Simulation summary

bismuth adatom on aluminum (111)
functional: r²SCAN+rVV10
d_min(adatom–Al) at the saddle point of the lowest-energy hopping path: 2.73 Å
height above the topmost atom of the clean surface at the saddle point of the lowest-barrier hop: 2.19 Å
size of the adatom's Hirshfeld spin moment at the activated state of the easiest hop: 0.00 μB